Computed values

DD-PBE0 on HSE06 geometries predicts that a Mn-for-In substitution in bixbyite indium sesquioxide (space group Ia-3, cubic) (charge +1, spin 3/2, on the In site with 6 O at a mean 2.18 Å, about S6 symmetry, nucleus: In with 6 O at 2.12 to 2.28 Å, 3.31 Å from the atom with the most spin, mean of 6 alike) has a quadrupole coupling eQVzz/h of ¹¹⁵In of 153 MHz and a net spin on the atom (in its Voronoi cell) of 0.006 electrons.
r2SCAN on HSE06 geometries gives a Sb-for-Ga substitution in InGaZnO$_{4}$ (indium gallium zinc oxide) (space group P2/m, monoclinic) (Ga and Zn ordered in rows, charge +1, spin 1/2, about Cs symmetry, nucleus: In with 6 O at 2.15 to 2.27 Å, 3.78 Å from the atom with the most spin) (remark: this charge is never the stable one) a quadrupole coupling eQVzz/h of ¹¹⁵In of 200 MHz and a net spin on the atom (in its Voronoi cell) of 0.004 electrons.